First-principles data

ωB97M-V/SMD//B3LYP-D4 predicts that the intermediate minimum on the reaction profile for Ge–Si scission by NH2O⁻ in the water-solvated SiGe model cluster GeH(SiH3)2-SiH3 (3 further explicit waters, etchant at 1 mol/L, direct path with no adduct; at this point: with the bond broken and a new group on the center) has an IAO-derived charge of the germanium center of 0.46 e, a q_IAO(leaving Si) of -0.31 e and a Ge–O Wiberg index for the newly created bond of 0.66. ωB97M-V/SMD//B3LYP-D4 predicts that the intermediate in the aqueous cleavage of the Ge-Ge bond of GeH2(GeH3)-GeH3 (a cluster model of germanium) by water (2 further explicit waters, in pure water, direct path with no adduct; at this point: with the bond broken and a new group on the center) has an IAO-derived charge of the germanium center of 0.69 e, a q_IAO(leaving Ge) of -0.37 e and a Ge–O Wiberg index for the newly created bond of 0.67. ωB97M-V/SMD//B3LYP-D4 predicts that the intermediate in the aqueous cleavage of the Ge-Si bond of GeH(SiH3)(OH)-SiH3 (a cluster model of SiGe) by OH⁻ with N(CH3)4⁺ (3 further explicit waters, etchant at 1 mol/L, its parts already together, direct path with no adduct; at this point: with the bond broken and a new group on the center) has an IAO-derived charge of the germanium center of 0.99 e and a q_IAO(leaving Si) of -0.29 e. ωB97M-V/SMD//B3LYP-D4 predicts that the third transition state in the aqueous cleavage of the Ge-Ge bond of Ge(OH)3-GeH3 (a cluster model of germanium) by F⁻ with NH4⁺ (3 further explicit waters, etchant at 1 mol/L, its parts already together, associative path; at this point: H transfer) has an IAO-derived charge of the germanium center of 1.80 e and a q_IAO(leaving Ge) of -0.10 e. ωB97M-V/SMD//B3LYP-D4 predicts that the intermediate of hydrolytic Ge-Si bond cleavage by water in GeH2(SiH3)-SiH3 (SiGe cluster) in aqueous solution (6 further explicit waters, in pure water, direct path with no adduct; at this point: with the bond broken and a new group on the center) has an IAO-derived charge of the germanium center of 0.63 e, a q_IAO(leaving Si) of -0.25 e and a Ge–O Wiberg index for the newly created bond of 0.71.